According to DD-RSH-CAM, K incorporated on the Sn sublattice in rutile SnO2 (P42/mnm) has a distance from the K atom to its nearest neighbour, O (charge -3) of 2.31 Å and a displacement of the K atom from the lattice site (charge -3) of 0.09 Å.